BiSr<sub>3</sub>O in #221 / LDA / bulk modulus K 50 GPa